Simulation summary

Ag2CdBaTe2F2 (P4mm) / PET-MAD-S 1.6 (machine-learned potential) (remark: without LO-TO splitting) / top optical phonon 278 cm-1
AlB4Sb3As2 (R3m) / PET-MAD-S 1.6 (machine-learned potential) (remark: without LO-TO splitting) / top optical phonon 657 cm-1
cristobalite-type GeO2 (P41212) / BEEF-vdW (remark: without LO-TO splitting) / top optical phonon 873 cm-1; vs lab value: GeO2 (rutile, P42/mnm): highest zone-centre phonon = 870 cm⁻¹ (single crystal, B2g, Raman)
CoRh2Se6 (C2/m) / PET-OMat-S (machine-learned potential) (remark: without LO-TO splitting) / top optical phonon 263 cm-1